Sn2Sr3GeF18 (Immm) | HSE06 | SrSnF6–SrGeF6 mixing energy (Fm-3m endmembers as reference): 3.438 meV/atom